Simulation summary

At the HSE06@PBE level, Al₃Ga₂InN₆ in #156 shows a calculated bandgap of 2.36 eV.

At the DFT-PBE level, ordered Sn₁.₅Ge₁.₅As₄ in #166 shows a ρ of 5.465 g/cm3, a mean NN distance of 2.603 angstrom, a unit-cell edge length a of 8.078 angstrom, a unit cell dimension c of 18.93 angstrom and a mean first-shell distance at the As site of 2.689 angstrom.

According to PBE+D3(BJ), Pt₃SnSSe₇ in #156 has a unit-cell edge length a of 3.771 angstrom, a unit cell dimension c of 20.35 angstrom, a ρ of 8.541 g/cm3, a mean NN distance of 2.556 angstrom, a distance from selenium to the closest atom in its first coordination shell of 2.521 angstrom and a longest Se bond length in the first coordination shell of 2.711 angstrom.

At the DFT (r2SCAN) level, AlIn₄PAs₄ in #8 (-3% (010) biaxial strain) shows a longest As bond length in the first coordination shell of 2.610 angstrom and an out-of-plane strain ε⊥ for the (010) orientation of 2.235 %.

According to DFT-PBE, KNbO3 in P4mm (-1.6% biaxial strain in the (001) plane) has an E_strained − E_unstrained of 4.441 meV atom⁻¹.

According to DFT-PBEsol, a nanosheet of MoHfTe₄ (under an in-plane biaxial strain of +0.8%) has an E_vac − EF of 5.17 eV.

According to DFT (LDA), TiHf₂S₆ in #164 (-0.8% (0001) biaxial strain) has a calculated minimum vertical band gap of 0.351 eV.

At the MACE-MPA-0 (machine-learned potential) level, Zr₂HfSiO₈ in #166 (remark: without LO-TO splitting) shows a highest optical phonon frequency at Γ of 835 cm^-1.